[HSE06 on r²SCAN geometries] low-density amorphous InGaZnO4 (5.24 g/cm³), In atom (bonded to 6 O; 2.86 Å from the defect) at interstitial H (charge +1; as a hydroxyl; nearest metals Zn at 2.4 Å, In at 2.6 Å, In at 2.9 Å, In at 3.1 Å and Ga at 3.2 Å) (remark: such values missed their lab check, which had only other elements; a learned potential made the glass; the sign means little, as η is near 1): ¹¹⁵In C_Q = -278 MHz